crystal; space group; method; result; measured
33R-SiC; R3m, rhombohedral; PBE; harmonic average of the effective mass of holes over crystal directions 0.691 mₑ; SiC (α, hexagonal, P63mc): hole mass 1 m_e
monoclinic In₄Te₂SeS; Cm, monoclinic; PBE+D3(BJ); "harmonic average of the effective mass of holes over crystal directions 0.131 mₑ; shear modulus (VRH average) 13.20 GPa; Hill-averaged Young's modulus 33.65 GPa; νH 0.274"; -